Calculated properties

ordered Ga0.5Al0.5N (P3m1) (-1% (11-20) biaxial strain) was studied in GGA-PBEsol, where its CBM effective mass equals 0.24 m0.
Ca3NSb (Pm-3m) was studied in DFT-LDA (remark: doubtful: the gap is so narrow that the bands may be inverted), where its CBM effective mass equals 0.10 m0.
OP2Si2 (Cmc21) was studied in revPBE, where its CBM effective mass equals 0.43 m0.
ZB indium phosphide ([110] axis strained uniaxially by -2.4%) was studied in PBE+D3, where its CBM effective mass equals 0.05 m0. In the lab, unstrained InP (zincblende, F-43m) shows an electron mass of 0.08 m_e (298 K).